## zircon-type ZrSiO4, P replacing Si, net spin 0 μB at charge +1 and 1 μB at charge 0
HISS results
remark: one charge is never the lowest (negative U); this method missed its lab check
(0/+) CTL above the VBM: 6.54 eV
(0/+) CTL below the CBM: 0.88 eV

## HfZrO4 (space group Pc), Ga on Hf's site next to a vacancy of O, on the O site with 2 Hf + 1 Zr neighbours at a mean 2.11 Å, net spin 1 μB at charge +2 and 0 μB at charge +1
HISS results
remark: the host itself traps this carrier about as well; this method missed its lab check
(+/2+) CTL above the VBM: 1.06 eV
(+/2+) CTL below the CBM: 5.43 eV

## rutile SnO2 (space group P42/mnm), vanadium replacing Sn, net spin 0 μB at charge +1 and 1 μB at charge 0
HSE06 results
(0/+) CTL above the VBM: 1.11 eV
(0/+) CTL below the CBM: 1.75 eV

## an adatom of W on free-standing monolayer WSe2 (2H) under 2% biaxial compression
dielectric-dependent range-separated hybrid r2SCAN results
remark: the same atoms are lower as another defect; such values missed their lab check
(0/+) CTL above the VBM: 0.79 eV
(0/+) CTL below the CBM: 1.88 eV
(+1/0) transition level referenced to vacuum: -4.91 eV

## sapphire (Al2O3), Mg replacing Al, net spin 1 μB at charge 0 and 0 μB at charge -1
HISS results
remark: this method missed its lab check
(−/0) CTL above the VBM: 1.18 eV
(−/0) CTL below the CBM: 8.26 eV
measured: Al2O3 (sapphire, R-3c): defect level above the valence band = 0.7 eV (single crystal, for Mg, 220 to 300 K, acceptor, thermal energy to free trapped hole, compensated crystals after UV excitation, thermal recombination kinetics)

## ScAl7N8 (space group Cm), Na on Al's site, an ordered alloy, on the 2a site with 4 N neighbours at a mean 1.91 Å
DD-RSH-CAM results
remark: a charge may not be stable
(0/+) CTL above the VBM: 1.45 eV
(0/+) CTL below the CBM: 4.55 eV

## In3AlAs4 (space group P-43m), Nb on Al's site, an ordered alloy
HSE06 results
remark: spin-orbit coupling matters here, and is left out; less sure for a partly filled d or f shell; a charge may not be stable
(+/2+) CTL above the VBM: 0.19 eV
(+/2+) CTL below the CBM: 0.85 eV

## zircon-type HfSiO4, Ni replacing Hf
r2SCAN with HSE06 band edges results
remark: less sure for a partly filled d or f shell; an unsure finite-size correction; the host's gap may be too narrow; this method missed its lab check
(3−/2−) CTL above the VBM: 6.46 eV
(3−/2−) CTL below the CBM: 0.78 eV

## InAlP2 (space group P-4m2), Ni on Al's site
r2SCAN with HSE06 band edges results
remark: less sure for a partly filled d or f shell; this method missed its lab check
(0/+) CTL above the VBM: 0.20 eV
(0/+) CTL below the CBM: 2.06 eV
(−/0) CTL above the VBM: 0.70 eV
(−/0) CTL below the CBM: 1.56 eV
(2−/−) CTL above the VBM: 1.75 eV
(2−/−) CTL below the CBM: 0.52 eV

## rhombohedral Bi2Se3 (space group R-3m), Fe replacing Bi
HSE06 results
remark: spin-orbit coupling matters here, and is left out; less sure for a partly filled d or f shell; this method missed its lab check
(−/0) CTL above the VBM: 0.23 eV
(−/0) CTL below the CBM: 0.60 eV

## ferroelectric LiTaO3 (space group R3c), Ga replacing Ta
G₀W₀@r2SCAN + r2SCAN relaxation energies results
remark: the host's gap is unsure; the carriers probably lie mostly on the host's atoms; not converged with the cell's size; not checked against measurements
(2+/3+) CTL above the VBM: 0.68 eV

## ZnTe, missing Zn atom, in its lowest form at each charge
DD-r2SCAN results
remark: the spin is unsure; not checked against measurements
(−/0) CTL above the VBM: 0.24 eV
dε(0/-1)/dP, referenced to the VBM: -100 meV/GPa
pressure coefficient of the (0/-1) transition level relative to the conduction band, as depth below the CBM: 205 meV/GPa